Simulation summary

At the GGA-PBEsol level, a (010) film of Pd5Ag (about 12 Å thick, with Pt for the outermost Pd) shows a calculated E_gap of 0.0 eV.
According to HSE, a neutral H vacancy (site 3 of 3) in NaBH3 [P-1] (60-atom cell, from the pure elements) has a defect formation enthalpy ΔH_f of 1.9 eV.
According to rev-vdW-DF2, a (010)-oriented Ta4Pd surface [Fmmm] (film 9.0 angstroms in thickness) (remark: doubtful: it includes the strain energy of another functional's geometry) has a surface energy per unit area of 2.5 J/m².
At the PBEsol+DMFT level, MnHgSe2 [P63/mmc] shows a maximum dynamically screened moment of a d shell in the paramagnetic state of 3.127 μB and a maximum equal-time d-shell moment of 3.369 μB.
According to HISS, a neutral vacant Te site (next to 3 Zn) in a sheet of SnZnTe2 (supercell of 36 atoms) (remark: doubtful) has an ionization energy of 4.9 eV.
According to r²SCAN, substitutional S on the B site in AlB2-type titanium diboride [P6/mmm] (1 of 16 replaced) has a mean density of states in a window of roughly ±0.4 eV centred on E_F of 0.264 states/eV per atom.
According to GGA-PBEsol, silver(I) chloride [R3m] has a formation energy of -0.4 eV/atom. Experimentally, AgCl (cubic, Fm-3m) has a formation enthalpy of -127 kJ/mol, or -0.658 eV/atom (293 K).
According to PET-OMat-S (machine-learned potential), Ti4AuC2Sb [P-6m2] (remark: without LO-TO splitting) has an ω_max(Γ) of 595 cm-1.
According to HSE, a neutral vacant Zr site (site 2 of 4) in Zr2B [R3m] (supercell of 24 atoms) has a mean density of states in a window of roughly ±0.4 eV centred on E_F of 0.604 states/eV per atom.
At the HSE level, a neutral vacant Hf site in Hf2Mn3Ge [R-3m] (24-atom host supercell, chemical potentials taken from the elemental phases) (remark: doubtful: it includes the strain energy of another functional's geometry) shows a defect formation enthalpy ΔH_f of 2.4 eV.
According to TM, Ag2Al [P21/m] has a mean density of states in a window of roughly ±0.2 eV centred on E_F of 0.275 states/eV per atom.
According to r2SCAN+D3(BJ), a 2D form of rhodium tribromide [C2/m] (4 monolayers) has a conduction band minimum below the vacuum level of 4.8 eV.
At the vdW-DF level, a neutral vacant Os site in filled skutterudite BaOs4Sb12 (34-atom host supercell, chemical potentials taken from the elemental phases) (remark: doubtful: it includes the strain energy of another functional's geometry) shows a defect formation enthalpy ΔH_f of 0.4 eV.
At the r2SCAN+D3(BJ) level, substitutional Sn on the Hf site in CdI2-type hafnium(IV) telluride (1 of 9 replaced) shows an a of 4.001 angstrom, a c lattice constant of 6.755 angstrom, an average bond length at the dopant site (6 nearest neighbors) of 2.959 angstrom and a lattice volume change on a per-atom basis of 1.263 %.
At the GGA-PBEsol level, niobium(IV) carbide [P63/mmc] shows a mean density of states in a window of roughly ±0.4 eV centred on E_F of 0.382 states/eV per atom.
At the r2SCAN+D3(BJ) level, a 2D form of In3Se4 [R-3m] (number of layers: 1) shows a mean density of states in a window of roughly ±0.2 eV centred on E_F of 0.163 states/eV per atom.